Relaxed structures from a DFT study of In on W's site at the ⟨100⟩ edge dislocation in W (Im-3m)

They can include metastable forms and reference structures, such as a clean host or a free molecule. Learned potentials proposed many of the starting structures, and made any amorphous part.

The defect in the dipole's cell (InW587), relaxed in PBEsol with the first 380 atoms held:
588
Lattice="33.445 0 0 0.0809 31.2054 2.2307 0 0 8.9226" pbc="T T T"
W 2.45 0.112 2.232
W 15.821 0.064 2.232
W 5.795 0.27 2.232
W 12.425 0.322 2.232
W 9.115 0.389 2.233
W 17.658 2.068 2.232
W 0.664 2.185 2.232
W 3.999 2.333 2.232
W 14.274 2.309 2.232
W 7.396 2.539 2.232
W 10.779 2.627 2.232
W 22.636 4.068 2.231
W 25.859 4.076 2.231
W 19.402 4.161 2.232
W 29.096 4.163 2.231
W 16.137 4.323 2.232
W 32.348 4.284 2.231
W 2.171 4.414 2.232
W 12.809 4.541 2.233
W 5.481 4.56 2.232
W 8.957 4.834 2.232
W 21.084 6.326 2.231
W 24.266 6.288 2.231
W 27.449 6.329 2.231
W 17.896 6.437 2.232
W 30.641 6.422 2.231
W 0.392 6.541 2.232
W 14.69 6.59 2.232
W 3.595 6.667 2.232
W 11.393 6.681 2.233
W 6.807 6.814 2.232
W 22.718 8.534 2.231
W 25.854 8.534 2.232
W 19.59 8.608 2.232
W 28.993 8.598 2.231
W 16.487 8.743 2.232
W 32.126 8.707 2.232
W 1.792 8.837 2.232
W 13.454 8.913 2.232
W 4.85 8.987 2.232
W 7.802 9.185 2.233
W 10.563 9.183 2.232
W 21.205 10.814 2.231
W 24.3 10.77 2.231
W 27.401 10.803 2.231
W 18.135 10.932 2.232
W 30.495 10.9 2.231
W 0.12 11.032 2.232
W 15.109 11.109 2.232
W 3.159 11.185 2.232
W 12.132 11.34 2.232
W 6.156 11.366 2.233
W 9.147 11.52 2.232
W 22.769 13.034 2.231
W 25.846 13.027 2.231
W 19.71 13.134 2.232
W 28.918 13.105 2.231
W 31.969 13.237 2.232
W 16.683 13.304 2.232
W 1.557 13.392 2.232
W 13.679 13.516 2.232
W 4.576 13.559 2.232
W 7.603 13.698 2.233
W 10.657 13.694 2.232
W 33.437 15.603 2.232
W 15.21 15.702 2.232
W 3.022 15.76 2.233
W 6.063 15.893 2.233
W 9.124 15.944 2.233
W 12.184 15.875 2.233
W 1.46 17.969 2.232
W 4.512 18.101 2.233
W 13.72 18.072 2.232
W 7.584 18.179 2.233
W 10.661 18.172 2.233
W 2.935 20.306 2.233
W 6.028 20.403 2.233
W 9.13 20.437 2.233
W 12.224 20.392 2.233
W 4.436 22.608 2.233
W 7.576 22.673 2.232
W 10.712 22.672 2.233
W 2.789 24.784 2.233
W 5.981 24.877 2.233
W 9.164 24.918 2.233
W 12.345 24.88 2.233
W 4.334 27.044 2.233
W 7.571 27.131 2.233
W 10.794 27.138 2.233
W 2.628 29.161 2.232
W 5.926 29.295 2.233
W 12.462 29.318 2.232
W 9.198 29.371 2.233
W 0.782 0.036 4.463
W 4.119 0.189 4.463
W 14.101 0.205 4.463
W 7.46 0.346 4.463
W 10.766 0.388 4.463
W 32.454 2.115 4.462
W 15.971 2.182 4.463
W 2.324 2.257 4.463
W 5.684 2.424 4.463
W 12.457 2.529 4.462
W 9.075 2.605 4.463
W 21.022 4.102 4.462
W 27.475 4.113 4.462
W 17.77 4.238 4.462
W 30.719 4.221 4.462
W 0.532 4.348 4.462
W 14.488 4.428 4.463
W 3.808 4.481 4.462
W 7.179 4.674 4.463
W 10.594 4.912 4.462
W 22.674 6.297 4.462
W 25.855 6.3 4.462
W 19.489 6.374 4.462
W 29.042 6.37 4.462
W 16.29 6.512 4.463
W 32.237 6.48 4.462
W 1.988 6.603 4.462
W 5.187 6.731 4.463
W 13.061 6.655 4.463
W 8.479 6.904 4.462
W 24.284 8.525 4.462
W 21.151 8.563 4.462
W 27.423 8.559 4.462
W 30.56 8.65 4.462
W 18.032 8.67 4.462
W 0.24 8.77 4.463
W 14.951 8.826 4.463
W 3.329 8.908 4.463
W 11.968 9.009 4.462
W 6.335 9.067 4.464
W 9.197 9.36 4.463
W 22.75 10.782 4.462
W 25.85 10.777 4.462
W 28.95 10.845 4.462
W 19.666 10.865 4.462
W 16.614 11.014 4.463
W 32.033 10.962 4.462
W 1.644 11.107 4.463
W 13.614 11.212 4.463
W 4.661 11.273 4.463
W 7.637 11.475 4.463
W 10.658 11.481 4.463
W 24.307 13.019 4.462
W 21.236 13.073 4.462
W 27.384 13.057 4.462
W 18.192 13.211 4.462
W 30.446 13.166 4.462
W 0.043 13.313 4.463
W 15.179 13.408 4.463
W 3.068 13.475 4.463
W 6.085 13.639 4.463
W 12.176 13.619 4.463
W 9.13 13.722 4.463
W 31.923 15.524 4.463
W 16.715 15.603 4.463
W 1.507 15.683 4.463
W 4.54 15.831 4.463
W 13.7 15.797 4.463
W 7.59 15.933 4.464
W 10.656 15.926 4.463
W 33.387 17.894 4.463
W 2.984 18.04 4.463
W 15.238 17.995 4.463
W 12.194 18.133 4.463
W 6.046 18.15 4.464
W 9.123 18.187 4.464
W 1.396 20.244 4.463
W 13.764 20.341 4.463
W 4.48 20.361 4.463
W 7.579 20.429 4.463
W 10.68 20.424 4.464
W 2.869 22.557 4.463
W 6.007 22.647 4.463
W 12.279 22.643 4.463
W 9.146 22.681 4.463
W 4.387 24.836 4.464
W 7.574 24.906 4.463
W 10.756 24.91 4.463
W 2.711 26.986 4.463
W 5.955 27.093 4.463
W 9.185 27.148 4.463
W 12.408 27.104 4.463
W 0.975 29.091 4.463
W 4.28 29.231 4.463
W 14.113 29.237 4.463
W 7.566 29.345 4.463
W 10.829 29.363 4.463
W 2.45 0.112 6.693
W 15.821 0.064 6.694
W 5.795 0.27 6.694
W 12.425 0.322 6.694
W 9.115 0.389 6.694
W 17.658 2.068 6.693
W 0.664 2.185 6.693
W 3.999 2.333 6.693
W 14.274 2.309 6.694
W 7.396 2.539 6.694
W 10.779 2.627 6.694
W 22.636 4.068 6.693
W 25.859 4.076 6.693
W 19.402 4.161 6.693
W 29.096 4.163 6.693
W 16.137 4.323 6.693
W 32.348 4.284 6.693
W 2.171 4.414 6.693
W 12.809 4.541 6.694
W 5.481 4.56 6.694
W 8.957 4.834 6.694
W 21.084 6.326 6.693
W 24.266 6.288 6.693
W 27.449 6.329 6.693
W 17.896 6.437 6.693
W 30.641 6.422 6.693
W 0.392 6.541 6.693
W 14.69 6.59 6.693
W 3.595 6.667 6.693
W 11.393 6.681 6.694
W 6.807 6.814 6.693
W 22.718 8.534 6.693
W 25.854 8.534 6.693
W 19.59 8.608 6.693
W 28.993 8.598 6.693
W 16.487 8.743 6.693
W 32.126 8.707 6.693
W 1.792 8.837 6.693
W 13.454 8.913 6.693
W 4.85 8.987 6.694
W 7.802 9.185 6.694
W 10.563 9.183 6.694
W 21.205 10.814 6.693
W 24.3 10.77 6.692
W 27.401 10.803 6.693
W 18.135 10.932 6.693
W 30.495 10.9 6.693
W 0.12 11.032 6.693
W 15.109 11.109 6.693
W 3.159 11.185 6.693
W 12.132 11.34 6.693
W 6.156 11.366 6.694
W 9.147 11.52 6.694
W 22.769 13.034 6.693
W 25.846 13.027 6.693
W 19.71 13.134 6.693
W 28.918 13.105 6.693
W 31.969 13.237 6.693
W 16.683 13.304 6.693
W 1.557 13.392 6.693
W 13.679 13.516 6.694
W 4.576 13.559 6.694
W 7.603 13.698 6.694
W 10.657 13.694 6.694
W 33.437 15.603 6.694
W 15.21 15.702 6.693
W 3.022 15.76 6.694
W 6.063 15.893 6.694
W 9.124 15.944 6.694
W 12.184 15.875 6.694
W 1.46 17.969 6.694
W 4.512 18.101 6.694
W 13.72 18.072 6.694
W 7.584 18.179 6.694
W 10.661 18.172 6.694
W 2.935 20.306 6.694
W 6.028 20.403 6.694
W 9.13 20.437 6.694
W 12.224 20.392 6.694
W 4.436 22.608 6.694
W 7.576 22.673 6.694
W 10.712 22.672 6.694
W 2.789 24.784 6.694
W 5.981 24.877 6.694
W 9.164 24.918 6.694
W 12.345 24.88 6.694
W 4.334 27.044 6.694
W 7.571 27.131 6.694
W 10.794 27.138 6.694
W 2.628 29.161 6.694
W 5.926 29.295 6.694
W 12.462 29.318 6.694
W 9.198 29.371 6.694
W 0.782 0.036 8.924
W 4.119 0.189 8.924
W 14.101 0.205 8.925
W 7.46 0.346 8.925
W 10.766 0.388 8.925
W 32.454 2.115 8.924
W 15.971 2.182 8.924
W 2.324 2.257 8.924
W 5.684 2.424 8.925
W 12.457 2.529 8.924
W 9.075 2.605 8.925
W 21.022 4.102 8.924
W 27.475 4.113 8.924
W 17.77 4.238 8.924
W 30.719 4.221 8.924
W 0.532 4.348 8.924
W 14.488 4.428 8.925
W 3.808 4.481 8.924
W 7.179 4.674 8.924
W 10.594 4.912 8.924
W 22.674 6.297 8.924
W 25.855 6.3 8.924
W 19.489 6.374 8.924
W 29.042 6.37 8.923
W 16.29 6.512 8.924
W 32.237 6.48 8.924
W 1.988 6.603 8.924
W 5.187 6.731 8.925
W 13.061 6.655 8.925
W 8.479 6.904 8.924
W 24.284 8.525 8.924
W 21.151 8.563 8.924
W 27.423 8.559 8.924
W 30.56 8.65 8.924
W 18.032 8.67 8.924
W 0.24 8.77 8.924
W 14.951 8.826 8.924
W 3.329 8.908 8.924
W 11.968 9.009 8.924
W 6.335 9.067 8.925
W 9.196 9.36 8.925
W 22.75 10.782 8.924
W 25.85 10.777 8.924
W 28.95 10.845 8.924
W 19.666 10.865 8.924
W 16.614 11.014 8.925
W 32.033 10.962 8.924
W 1.644 11.107 8.925
W 13.614 11.212 8.924
W 4.661 11.273 8.925
W 7.637 11.475 8.925
W 10.658 11.481 8.925
W 24.307 13.019 8.924
W 21.236 13.073 8.924
W 27.384 13.057 8.924
W 18.192 13.211 8.924
W 30.446 13.166 8.924
W 0.043 13.313 8.925
W 15.179 13.408 8.924
W 3.068 13.475 8.924
W 6.085 13.639 8.925
W 12.176 13.619 8.925
W 9.13 13.722 8.925
W 31.923 15.524 8.924
W 16.715 15.603 8.924
W 1.507 15.683 8.924
W 4.54 15.831 8.924
W 13.7 15.797 8.924
W 7.59 15.933 8.924
W 10.656 15.926 8.924
W 33.387 17.894 8.923
W 2.984 18.04 8.924
W 15.238 17.995 8.924
W 12.194 18.133 8.924
W 6.046 18.15 8.924
W 9.123 18.187 8.924
W 1.396 20.244 8.924
W 13.764 20.341 8.924
W 4.48 20.361 8.924
W 7.579 20.429 8.924
W 10.68 20.424 8.924
W 2.869 22.557 8.924
W 6.007 22.647 8.924
W 12.279 22.643 8.924
W 9.146 22.681 8.924
W 4.387 24.836 8.924
W 7.574 24.906 8.924
W 10.756 24.91 8.924
W 2.711 26.986 8.924
W 5.955 27.093 8.924
W 9.185 27.148 8.924
W 12.408 27.104 8.924
W 0.975 29.091 8.924
W 4.28 29.231 8.924
W 14.113 29.237 8.924
W 7.566 29.345 8.924
W 10.829 29.363 8.924
W 24.235 1.843 2.231
W 20.966 1.902 2.232
W 27.505 1.908 2.231
W 30.799 2.042 2.232
W 21.246 15.329 2.232
W 24.306 15.259 2.231
W 27.37 15.308 2.232
W 30.41 15.444 2.232
W 18.22 15.504 2.232
W 22.774 17.508 2.231
W 25.831 17.498 2.232
W 28.859 17.641 2.231
W 19.752 17.689 2.232
W 31.875 17.814 2.232
W 16.748 17.903 2.232
W 24.293 19.669 2.239
W 27.283 19.829 2.236
W 21.307 19.862 2.23
W 30.276 20.017 2.232
W 18.325 20.095 2.231
W 33.311 20.175 2.232
W 15.296 20.275 2.232
W 22.891 22.011 2.221
W 25.661 22.001 2.247
W 28.593 22.217 2.232
W 19.987 22.285 2.231
W 31.641 22.37 2.232
W 1.304 22.5 2.232
W 16.947 22.462 2.231
W 13.841 22.599 2.232
W 26.619 24.403 2.233
W 29.838 24.537 2.231
W 18.742 24.614 2.23
W 33.037 24.668 2.234
W 15.537 24.77 2.232
W 24.337 26.39 2.23
W 27.94 26.632 2.234
W 20.641 26.663 2.249
W 31.253 26.792 2.233
W 1.08 26.924 2.232
W 17.305 26.884 2.232
W 14.031 27.045 2.231
W 22.623 28.639 2.247
W 25.996 28.652 2.228
W 19.166 28.907 2.234
W 29.415 28.865 2.232
W 32.76 29.021 2.231
W 15.775 29.137 2.232
W 24.31 30.83 2.23
W 20.992 30.918 2.235
W 27.623 30.924 2.229
W 17.604 31.146 2.232
W 30.972 31.091 2.232
W 21.998 24.472 2.272
W 22.603 1.855 4.463
W 25.866 1.86 4.463
W 19.313 1.98 4.46
W 29.147 1.971 4.462
W 24.248 4.062 4.462
W 22.773 15.278 4.462
W 25.84 15.268 4.462
W 19.73 15.409 4.462
W 28.892 15.371 4.462
W 24.303 17.475 4.462
W 21.256 17.585 4.462
W 27.349 17.56 4.462
W 30.365 17.728 4.463
W 18.252 17.798 4.462
W 22.782 19.721 4.462
W 25.8 19.723 4.462
W 28.778 19.927 4.463
W 19.82 19.987 4.462
W 31.788 20.101 4.463
W 16.817 20.192 4.462
W 24.241 21.846 4.462
W 27.097 22.122 4.463
W 21.473 22.168 4.462
W 30.098 22.299 4.463
W 18.483 22.376 4.462
W 33.188 22.438 4.463
W 15.4 22.537 4.463
W 24.914 24.315 4.465
W 20.363 24.526 4.462
W 28.205 24.469 4.462
W 31.431 24.605 4.463
W 1.188 24.728 4.463
W 17.143 24.694 4.462
W 13.942 24.834 4.463
W 22.704 26.391 4.461
W 26.198 26.542 4.462
W 29.601 26.718 4.462
W 18.964 26.779 4.462
W 32.892 26.86 4.463
W 15.666 26.969 4.463
W 24.324 28.616 4.461
W 20.94 28.728 4.462
W 27.724 28.773 4.462
W 31.095 28.946 4.462
W 17.463 29.026 4.462
W 22.657 30.851 4.462
W 25.965 30.859 4.462
W 19.317 31.019 4.462
W 29.3 31.01 4.462
W 32.643 31.168 4.462
W 22.001 24.475 6.648
W 24.236 1.843 6.692
W 20.966 1.904 6.693
W 27.503 1.908 6.693
W 30.798 2.041 6.693
W 21.246 15.329 6.692
W 24.306 15.259 6.693
W 27.37 15.308 6.692
W 30.41 15.444 6.693
W 18.22 15.504 6.694
W 22.774 17.508 6.694
W 25.832 17.498 6.692
W 28.859 17.641 6.693
W 19.752 17.689 6.693
W 31.874 17.814 6.692
W 16.748 17.903 6.693
W 24.293 19.669 6.685
W 27.283 19.829 6.689
W 21.307 19.862 6.694
W 30.276 20.018 6.693
W 18.325 20.095 6.693
W 33.311 20.175 6.693
W 15.296 20.275 6.693
W 22.891 22.013 6.704
W 25.661 22.002 6.678
W 28.593 22.217 6.693
W 19.988 22.285 6.693
W 31.641 22.37 6.693
W 1.304 22.5 6.693
W 16.947 22.462 6.694
W 13.841 22.599 6.694
W 26.621 24.403 6.693
W 29.839 24.537 6.694
W 18.742 24.614 6.694
W 33.037 24.668 6.692
W 15.537 24.77 6.693
W 24.339 26.393 6.694
W 27.941 26.633 6.69
W 20.639 26.664 6.675
W 31.253 26.792 6.692
W 1.08 26.924 6.693
W 17.305 26.883 6.693
W 14.031 27.045 6.694
W 22.623 28.638 6.677
W 25.997 28.653 6.696
W 19.165 28.907 6.691
W 29.416 28.865 6.693
W 32.76 29.021 6.694
W 15.775 29.137 6.694
W 24.31 30.83 6.694
W 20.993 30.919 6.69
W 27.624 30.924 6.695
W 17.603 31.146 6.692
W 30.972 31.091 6.693
W 22.603 1.855 8.922
W 25.867 1.86 8.923
W 19.313 1.98 8.926
W 29.147 1.971 8.924
W 24.248 4.062 8.923
W 22.772 15.276 8.923
W 25.842 15.266 8.923
W 19.73 15.409 8.924
W 28.893 15.371 8.923
W 24.302 17.472 8.923
W 21.254 17.582 8.923
W 27.353 17.553 8.923
W 30.366 17.73 8.924
W 18.251 17.8 8.924
W 22.784 19.715 8.923
W 25.81 19.695 8.923
W 28.774 19.933 8.924
W 19.824 19.993 8.923
W 31.789 20.099 8.924
W 16.818 20.192 8.923
W 24.304 21.758 8.924
W 27.104 22.133 8.923
W 21.489 22.181 8.924
W 30.11 22.292 8.924
W 18.485 22.375 8.923
W 33.192 22.438 8.924
W 15.4 22.538 8.924
In 24.269 24.437 8.921
W 20.364 24.525 8.923
W 28.25 24.465 8.924
W 31.436 24.603 8.924
W 1.191 24.728 8.924
W 17.15 24.696 8.924
W 13.943 24.834 8.924
W 22.386 26.535 8.923
W 26.244 26.497 8.924
W 29.611 26.722 8.924
W 18.974 26.782 8.924
W 32.893 26.859 8.924
W 15.667 26.969 8.924
W 24.303 28.602 8.924
W 20.892 28.771 8.923
W 27.714 28.758 8.923
W 31.094 28.948 8.924
W 17.466 29.026 8.924
W 22.656 30.847 8.923
W 25.961 30.851 8.923
W 19.305 31.03 8.923
W 29.298 31.008 8.924
W 32.642 31.168 8.924
